Computed values

| Formula | Symmetry | Case | Functional | Surface energy [J/m²] |
|---|---|---|---|---|
| LiGaSi$_2$O$_6$ clinopyroxene | C2/c | (001) surface plane, 9.9 Å film | DFT-r2SCAN | 1.5 |